First-principles data

compound  space group  system  theory  remark  result
PbMgSe2  P3m1  -  DFT-PBE  -  calculated band-gap energy 1.07 eV
sodium yttrium chloride  R-3  -  SCAN  doubtful: it includes the strain energy of another functional's geometry  total energy with respect to the P21/c structure 3.67 meV atom⁻¹
lanthanum indium germanide (LaInGe)  P-6m2  -  DFT-PBE  -  average DOS within approximately ±0.2 eV of the Fermi level 0.289 states/eV per atom; Fermi velocity averaged over the Fermi surface 4.755 10⁵ m/s
intermetallic YAuCu4  F-43m  biaxially strained by +1.5% in the (001) plane  DFT-PBEsol  -  average DOS within approximately ±0.2 eV of the Fermi level 0.556 states/eV per atom
iridium cobalt nickel silicide (IrCo2NiSi8)  C2/m  -  DFT (LDA)  -  average DOS within approximately ±0.4 eV of the Fermi level 0.289 states/eV per atom
AlB3N4  Imm2  -  PBE+D3(BJ)  -  electron effective mass m* 0.66 m₀
InGaAlP3  Imm2  -  GFN1-xTB (tight binding)  -  Debye temperature ΘD from the average sound velocity 354.7 K
InGaPAs  P3m1  -  GW (G0W0@PBEsol)  -  calculated band-gap energy 0.99 eV